{"formula": "InLa3O6", "sg": "Cmc21", "case": "hole transport", "xc": "HSE06 with spin–orbit coupling", "maximum power factor divided by relaxation time at 300 K [×10¹⁰ W/(m K² s)]": 8.7, "maximum power factor divided by relaxation time at 600 K [×10¹⁰ W/(m K² s)]": 13, "maximum power factor divided by relaxation time at 900 K [×10¹⁰ W/(m K² s)]": 15}
{"formula": "Ba2HfSnO6", "sg": "Fm-3m", "case": "electrons", "xc": "HSE06 with spin–orbit coupling", "maximum PF/τ at 300 K with a Seebeck coefficient of at least 100 μV/K in magnitude [×10¹⁰ W/(m K² s)]": 2.5, "maximum PF/τ at 600 K with a Seebeck coefficient of at least 100 μV/K in magnitude [×10¹⁰ W/(m K² s)]": 24}
{"formula": "ZnYCsSe3", "sg": "Cmcm", "case": "hole transport", "xc": "r2SCAN with spin–orbit coupling", "maximum power factor divided by relaxation time at 300 K [×10¹⁰ W/(m K² s)]": 5.8, "maximum power factor divided by relaxation time at 600 K [×10¹⁰ W/(m K² s)]": 13, "maximum power factor divided by relaxation time at 900 K [×10¹⁰ W/(m K² s)]": 20}
{"formula": "Mo2ZnO7", "sg": "P21", "case": "hole transport", "xc": "r2SCAN with spin–orbit coupling", "maximum power factor divided by relaxation time at 300 K [×10¹⁰ W/(m K² s)]": 8.2, "maximum power factor divided by relaxation time at 600 K [×10¹⁰ W/(m K² s)]": 8.8, "maximum power factor divided by relaxation time at 900 K [×10¹⁰ W/(m K² s)]": 7.5}